Calculated properties

## beta-Si3N4 (P63/m), interstitial Fe, net spin 4 μB at charge +2 and 3 μB at charge +1
HSE06 results
remark: such barriers missed their lab check, and real ones can be far lower
classical capture barrier from the configuration-coordinate curves (hole capture at charge +1): 0.29 eV
Marcus capture barrier (hole capture at charge +1): 0.30 eV

## wurtzite gallium nitride (No. 186), Ga-on-N antisite (Ga_N), net spin 2 μB at charge +2 and 3 μB at charge +1
HSE06 results
remark: the carrier changes its orbital on the way; from an extrapolated curve; such barriers missed their lab check, and real ones can be far lower
classical capture barrier from the configuration-coordinate curves (hole capture at charge +1): 0.14 eV

## diamond cubic silicon (No. 227), C-H pair (C_Si–H_i), net spin 0 μB at charge +1 and 1 μB at charge 0
HISS results
remark: such barriers missed their lab check, and real ones can be far lower
classical capture barrier from the configuration-coordinate curves (hole capture at charge 0): 0.07 eV
Marcus capture barrier (hole capture at charge 0): 0.13 eV

## monoclinic hafnium oxide, H-H pair (H_i–H_i), net spin 0 μB at charge 0 and 1 μB at charge -1
r2SCAN results
remark: one charge is never the lowest (negative U); one vibration describes it poorly; one charge would lose its carrier to a band; the host also self-traps holes; from an extrapolated curve; such barriers missed their lab check, and real ones can be far lower
classical capture barrier from the configuration-coordinate curves (hole capture at charge -1): 2.42 eV
Marcus capture barrier (hole capture at charge -1): 2.14 eV

## zinc-blende SiGe (F-43m), B on Si's site next to a vacancy of Ge, an ordered alloy, net spin 0 μB at charge -1 and 1 μB at charge -2
DD-r2SCAN results
remark: the same atoms are lower as another defect; the spin is unsure; the pair isn't bound at some charges; the carrier changes its orbital on the way; such barriers missed their lab check, and real ones can be far lower
classical capture barrier from the configuration-coordinate curves (electron capture at charge -1): 0.00 eV
Marcus capture barrier (electron capture at charge -1): 0.00 eV

## alpha-quartz SiO2 (P3221), As on Si's site, net spin 0 μB at charge +1 and 1 μB at charge 0
r2SCAN results
remark: one charge is never the lowest (negative U); such barriers missed their lab check, and real ones can be far lower
classical capture barrier from the configuration-coordinate curves (hole capture at charge 0): 0.12 eV
Marcus capture barrier (hole capture at charge 0): 0.09 eV

## 4H-silicon carbide, native Si interstitial (Si_i), net spin 1 μB at charge +1 and 0 μB at charge 0
DD-r2SCAN results
remark: a lower state was found; one charge is never the lowest (negative U); from an extrapolated curve; such barriers missed their lab check, and real ones can be far lower
classical capture barrier from the configuration-coordinate curves (hole capture at charge 0): 1.58 eV

## HfZrO4 (HZO) (No. 7), substitutional Mn impurity at the Hf site (Mn_Hf), net spin 2 μB at charge +1 and 3 μB at charge 0
HISS results
remark: the spin is unsure; may be a broken-symmetry spin state; the host also self-traps holes; from an extrapolated curve; such barriers missed their lab check, and real ones can be far lower
classical capture barrier from the configuration-coordinate curves (hole capture at charge 0): 0.00 eV

## beta-Ga2O3 (C2/m), As on O's site, on the O site with 3 Ga neighbours at a mean 1.91 Å, net spin 0 μB at charge +3 and 1 μB at charge +2, in a metastable form at charge +3
HSE06 results
remark: it has rearranged away from the named sites; one charge is never the lowest (negative U); the host also self-traps holes; such barriers missed their lab check, and real ones can be far lower
classical capture barrier from the configuration-coordinate curves (hole capture at charge +2): 0.13 eV

## monoclinic zirconia, substitutional S impurity at the O site (S_O), on the O site with 3 Zr neighbours at a mean 2.09 Å, net spin 0 μB at charge +6 and 1 μB at charge +5, in a metastable form at charge +5
DD-r2SCAN results
remark: it has rearranged away from the named sites; one charge is never the lowest (negative U); an unsure charge correction; from an extrapolated curve; such barriers missed their lab check, and real ones can be far lower
classical capture barrier from the configuration-coordinate curves (electron capture at charge +6): 0.17 eV
Marcus capture barrier (electron capture at charge +6): 0.10 eV

## InGaZnO4 (IGZO) (No. 10), Si-vacancy pair (Si_Ga–V_O), with its cations ordered, on the O site with 1 Ga + 3 In neighbours at a mean 2.15 Å, net spin 1 μB at charge +2 and 0 μB at charge +1, in a metastable form at charge +1
DD-r2SCAN results
remark: one charge is never the lowest (negative U); the pair isn't bound at some charges; from an extrapolated curve; such barriers missed their lab check, and real ones can be far lower
classical capture barrier from the configuration-coordinate curves (electron capture at charge +2): 0.00 eV

## α-alumina (No. 167), Ru at an interstitial site (Ru_i), net spin 1 μB at charge +3 and 0 μB at charge +2, in a metastable form at charge +2
r2SCAN results
remark: such barriers missed their lab check, and real ones can be far lower
classical capture barrier from the configuration-coordinate curves (hole capture at charge +2): 0.11 eV
Marcus capture barrier (hole capture at charge +2): 0.10 eV